Simulation summary

According to HSEsol, Sn2HfSiO6 (space group R3) has a calculated band gap of 2.79 eV.
At the LDA level, iridium telluride (Ir2Te3) (space group No. 60) shows a calculated band gap of 0.00 eV.
According to PBEsol+SOC, a (11-20) slab of barium palladium arsenide (BaPdAs) (space group No. 187) (slab thickness = 6.5 Å) has a calculated band gap of 0.00 eV.
According to vdW-DF3-opt1, a (001) slab of zinc tungsten oxide (ZnWO4) (space group No. 14) (slab thickness = 7.7 Å) has a calculated band gap of 2.17 eV.